Crystal; Space group; Functional; C44 [GPa]; Isotropic Poisson ratio (VRH); Polycrystalline P-wave velocity [km s⁻¹]; Transverse acoustic velocity vT in polycrystalline form [km s⁻¹]; Elastic Debye temperature θD [K]
Nb2W5; R-3m, rhombohedral; PET-MAD-S 1.6 (machine-learned potential); 97.51; 0.288; 4.542; 2.478; 323.1
Ag2ZnSiS4; I-4; PET-OMAD-S (machine-learned potential); 24.73; 0.367; 4.670; 2.139; 263.7